Simulation summary

With HSE12, we obtain for the (110) surface of CaHe2ZrF6 in Fm-3m (9.0 Å film) a valence band maximum below the vacuum level of 10.36 eV.
Calculations on the In3GaP3Sb (010) surface in Amm2, #38 (8.4 Å thick film) with DFT (PBEsol) yield a valence band maximum below the vacuum level of 4.57 eV.
With r2SCAN+D3(BJ)-ATM, we obtain for the RbICl (100) surface in P-1, #2 (4.6 Å thick film) a valence band maximum below the vacuum level of 5.70 eV.
With r2SCAN+D3(BJ), we obtain for a two-dimensional (2D) nanosheet of Sb2SSeTe in Cm, #8 (2 monolayers) (remark: doubtful) a valence band maximum below the vacuum level of 5.56 eV.
Calculations on the (010) surface of B3NPAs in Cm (5.9 Å film) with r2SCAN+D4 yield a valence band maximum below the vacuum level of 5.83 eV.
Calculations on the AlP3 (0001) surface in R-3m, #166 (9.1 Å thick film) with r2SCAN+rVV10 yield a valence band maximum below the vacuum level of 5.85 eV.
Calculations on the CsC (010) surface in Pnma, #62 (9.8 Å thick film) with DFT (LDA) (remark: doubtful: the cells may differ in a second way, such as a distortion that only some of them made, so their differences needn't come from the stated change) yield a valence band maximum below the vacuum level of 2.79 eV.
With r2SCAN+D3(BJ)-ATM, we obtain for the BaH4O2Br2 (001) surface in C2/c, #15 (3.8 Å thick film) a valence band maximum below the vacuum level of 6.52 eV.
Calculations on the stannite-type Cu2CdSiTe4 (100) surface (12.2 Å thick film) with DFT (r2SCAN) yield a valence band maximum below the vacuum level of 5.39 eV.
Calculations on the CaC2-type BaO2 (100) surface (15.1 Å thick film) with DFT (LDA) yield a valence band maximum below the vacuum level of 3.35 eV.
With DFT (r2SCAN), we obtain for the (010) surface of Cd4HgS4Te in Cm (6.3 Å film) a valence band maximum below the vacuum level of 5.83 eV.
Calculations on the InAlPAs (100) surface in Pmn21, #31 (6.1 Å thick film) with r2SCAN+rVV10 yield a valence band maximum below the vacuum level of 5.65 eV.
With rVV10, we obtain for a sheet of MoTlOCl4 in C2 (1 layer) a valence band maximum below the vacuum level of 6.33 eV.
Calculations on the CrSbS3 (001) surface in Pnma, #62 (18.8 Å thick film) with DFT (PBEsol) yield a valence band maximum below the vacuum level of 4.79 eV.
Calculations on the TaIrO4 (100) surface in C2/m, #12 (5.9 Å thick film) with r2SCAN+D3(BJ)-ATM yield a valence band maximum below the vacuum level of 6.66 eV.
With hybrid DFT (HSE06), we obtain for a (11-20)-cut slab of SrGeF (ca. 8 Å thick, in the ordered crystal's own setting) a valence band maximum below the vacuum level of 3.53 eV.
With WC, we obtain for the Na4SnSe4 (001) surface in P-421c, #114 (7.3 Å thick film) a valence band maximum below the vacuum level of 5.71 eV.
Calculations on the CsKO (001) surface in C2/m, #12 (6.8 Å thick film) with hybrid DFT (HSE06) yield a valence band maximum below the vacuum level of 2.54 eV.
With DFT (r2SCAN), we obtain for the TaRuO4 (110) surface in I41md, #109 (4.8 Å thick film) a valence band maximum below the vacuum level of 6.24 eV.
Calculations on the (010) surface of MgCd4Se2Te3 in Cm (8.9 Å film) with hybrid DFT (HSE06) yield a valence band maximum below the vacuum level of 6.09 eV.
Calculations on the Ga3Al3Sb2PAs3 (010) surface in Cm, #8 (12.3 Å thick film) with DFT (PBEsol) yield a valence band maximum below the vacuum level of 4.95 eV.
With hybrid DFT (HSE06), we obtain for the Mg5CdS6 (010) surface in C2/m, #12 (11.1 Å thick film) a valence band maximum below the vacuum level of 5.58 eV.
With DFT (LDA), we obtain for the (010) surface of InSb2Se in P-1 (7.0 Å film) a valence band maximum below the vacuum level of 4.82 eV.
Calculations on the Hg2ZnS3 (010) surface in Cmc21, #36 (7.0 Å thick film) with DFT (PBEsol) yield a valence band maximum below the vacuum level of 5.65 eV.